First-principles data

Na₂Au₃Tl (R3̄m, no. 166) by PBE -> formation energy from the elements -0.2 eV/atom
AcBC₂N₂ (P2₁/m, no. 11) by r2SCAN -> formation energy from the elements -0.4 eV/atom
CsRh3S4 (P6/mmm) by r²SCAN+rVV10 -> formation energy from the elements -0.6 eV/atom
Au(AsF₆)F₂ (P1̄, no. 2) by r²SCAN+D4 -> lattice energy (E_latt) 75.5 kJ/mol
Ru₂VGa (Fm3̄m, no. 225) by r2SCAN -> volumetric mass density 10.06 g cm⁻³, signed distance to the hull of all other phases (positive above) -146 meV per atom, cohesive energy of the solid 5.57 eV/atom, electronic DOS g(EF) 0.131 per eV per atom
Cs3NaCl2 (P-3m1) by r²SCAN+rVV10 -> volume per atom 52 Å³ per atom
Ag₅Fe₃In₂S₁₀ (Pm, no. 6) by r2SCAN -> formation energy from the elements -0.5 eV/atom
KYPt₂As₂ (P6₃/mmc, no. 194), without spin polarization by r2SCAN -> rigidity modulus 27 GPa, tensile modulus 71 GPa
LaGa2Ge2 (P63/mmc) by PBE -> magnetization M 0.0 Bohr magnetons per atom
Ca3Ti2Ir2O12 (Pm) by r²SCAN+rVV10 -> largest atom-resolved magnetic moment 0.74 μB, magnetic polarization J 0.00 T, energetic preference for ferromagnetism over the lowest-lying alternative ordering -23.8 meV per magnetic atom
VF₂ (vanadium(II) fluoride) (P312, no. 149) by r²SCAN+rVV10 -> largest atom-resolved magnetic moment 2.22 μB, magnetic polarization J 0.31 T, energetic preference for ferromagnetism over the lowest-lying alternative ordering -158 meV per magnetic atom
Lu₂CuTiO₆ (P2₁/c, no. 14), element: Cu by PBEsol+U+V (U and V by linear response) -> Eg (PBEsol+U+V) 3.01 eV